Calculated properties

rev-vdW-DF2 run on Al(C2H5)3 adsorbed on an aluminum-terminated Al3Ti(110) slab precovered with 6.4 iodine atoms per nm², 1.4 nm² cell finished: longest intra-adsorbate Al-C bond length = 2.00 angstrom, intra-adsorbate C–C bond length = 1.54 angstrom